Calculated properties

| Crystal | Symmetry | Case | Method | Remark | Result |
|---|---|---|---|---|---|
| Pd5CdP | P4/mmm | r2SCAN structure | PBEsol | - | areal ballistic conductance for transport normal to the (001) plane 0.539 ×10¹⁵ S/m²; areal ballistic conductance for transport normal to the (100) plane 0.425 ×10¹⁵ S/m²; areal ballistic conductance for transport normal to the (110) plane 0.462 ×10¹⁵ S/m²; areal ballistic conductance for transport normal to the (101) plane 0.479 ×10¹⁵ S/m²; areal ballistic conductance for transport normal to the (111) plane 0.478 ×10¹⁵ S/m² |
| orthorhombic Sr2Cu2O5 | Pbam, orthorhombic | r2SCAN cell and atomic positions, with b > a > c | r2SCAN with spin–orbit coupling | it has a gap, or nearly one, in some functional, so may be no metal | areal ballistic conductance for transport normal to the (111) plane 0.172 ×10¹⁵ S/m² |
| hexagonal Sc5Si3 | P63/mcm, hexagonal | r2SCAN-relaxed structure | r2SCAN | - | areal ballistic conductance for transport normal to the (0001) plane 0.240 ×10¹⁵ S/m²; areal ballistic conductance for transport normal to the (10-10) plane 0.228 ×10¹⁵ S/m²; areal ballistic conductance for transport normal to the (11-20) plane 0.225 ×10¹⁵ S/m²; areal ballistic conductance for transport normal to the (10-11) plane 0.244 ×10¹⁵ S/m² |
| tetragonal Pd5ZnP | P4/mmm, tetragonal | r2SCAN-relaxed structure | PBEsol | - | areal ballistic conductance for transport normal to the (001) plane 0.562 ×10¹⁵ S/m²; areal ballistic conductance for transport normal to the (100) plane 0.437 ×10¹⁵ S/m²; areal ballistic conductance for transport normal to the (110) plane 0.478 ×10¹⁵ S/m²; areal ballistic conductance for transport normal to the (101) plane 0.502 ×10¹⁵ S/m²; areal ballistic conductance for transport normal to the (111) plane 0.501 ×10¹⁵ S/m² |
| orthorhombic ScRuSi | Pnma, orthorhombic | r2SCAN-relaxed structure, b < a < c | LAK | - | areal ballistic conductance for transport normal to the (111) plane 0.600 ×10¹⁵ S/m² |
| tetragonal SrRu2Ge2 | I4/mmm, tetragonal | r2SCAN-relaxed structure | r2SCAN | - | areal ballistic conductance for transport normal to the (001) plane 0.237 ×10¹⁵ S/m²; areal ballistic conductance for transport normal to the (100) plane 0.283 ×10¹⁵ S/m²; areal ballistic conductance for transport normal to the (110) plane 0.289 ×10¹⁵ S/m²; areal ballistic conductance for transport normal to the (101) plane 0.293 ×10¹⁵ S/m²; areal ballistic conductance for transport normal to the (111) plane 0.293 ×10¹⁵ S/m² |
| orthorhombic ScIrGe | Pnma, orthorhombic | r2SCAN-relaxed structure, b < a < c | HSE06 | its Fermi surface is small, so slight doping could change this greatly | areal ballistic conductance for transport normal to the (001) plane 0.0465 ×10¹⁵ S/m²; areal ballistic conductance for transport normal to the (100) plane 0.0394 ×10¹⁵ S/m²; areal ballistic conductance for transport normal to the (010) plane 0.0490 ×10¹⁵ S/m²; areal ballistic conductance for transport normal to the (110) plane 0.0463 ×10¹⁵ S/m²; areal ballistic conductance for transport normal to the (101) plane 0.0447 ×10¹⁵ S/m²; areal ballistic conductance for transport normal to the (011) plane 0.0508 ×10¹⁵ S/m² |
| half-Heusler MgNiBi | F-43m | - | r2SCAN | not checked against measurements | areal ballistic conductance for transport normal to the (001) plane 0.669 ×10¹⁵ S/m²; areal ballistic conductance for transport normal to the (110) plane 0.656 ×10¹⁵ S/m²; areal ballistic conductance for transport normal to the (111) plane 0.683 ×10¹⁵ S/m²; ⟨G/A⟩ in the ballistic limit, averaged over all plane normals 0.670 ×10¹⁵ S/m² |
| hexagonal Y3NiAl3Ge2 | P-62m, hexagonal | r2SCAN-relaxed structure | r2SCAN with spin–orbit coupling | - | areal ballistic conductance for transport normal to the (0001) plane 0.249 ×10¹⁵ S/m²; areal ballistic conductance for transport normal to the (10-10) plane 0.357 ×10¹⁵ S/m²; areal ballistic conductance for transport normal to the (11-20) plane 0.358 ×10¹⁵ S/m²; areal ballistic conductance for transport normal to the (10-11) plane 0.313 ×10¹⁵ S/m² |
| orthorhombic MgGa2 | Pbam, orthorhombic | r2SCAN cell and atomic positions, with b > a > c | PBEsol | - | areal ballistic conductance for transport normal to the (111) plane 0.535 ×10¹⁵ S/m² |
| cubic CuAu3 | Pm-3m, cubic | - | r2SCAN | not checked against measurements | areal ballistic conductance for transport normal to the (001) plane 0.711 ×10¹⁵ S/m²; areal ballistic conductance for transport normal to the (110) plane 0.749 ×10¹⁵ S/m²; areal ballistic conductance for transport normal to the (111) plane 0.730 ×10¹⁵ S/m²; ⟨G/A⟩ in the ballistic limit, averaged over all plane normals 0.732 ×10¹⁵ S/m² |
| orthorhombic LiRh3 | Imm2, orthorhombic | r2SCAN-relaxed structure, a < c < b | PBEsol | - | areal ballistic conductance for transport normal to the (001) plane 1.01 ×10¹⁵ S/m²; areal ballistic conductance for transport normal to the (100) plane 1.38 ×10¹⁵ S/m²; areal ballistic conductance for transport normal to the (010) plane 0.817 ×10¹⁵ S/m²; areal ballistic conductance for transport normal to the (110) plane 1.36 ×10¹⁵ S/m²; areal ballistic conductance for transport normal to the (101) plane 1.30 ×10¹⁵ S/m²; areal ballistic conductance for transport normal to the (011) plane 1.01 ×10¹⁵ S/m² |